First-principles data

Ge(100)(2×1) with 0.5 ML OH and 0.5 ML H paired on each dimer, with OH confined to one side of the row, O atom (bonded to 2 Ge of the surface) of reacted N2O (split into N2 (with no bond to the surface) and O (on Ge)), coverage 0.78 per nm²
functional: r2SCAN on r2SCAN+rVV10 geometries
remark: other products may be lower
Q_Bader of O (ground state): -1.24 e
atoms-in-molecules (AIM) charge on O with the core vacancy present and its charge counted: -0.77 e
increase in the adsorbate's Bader electron population with the core hole (an overestimate of the charge transfer): 0.52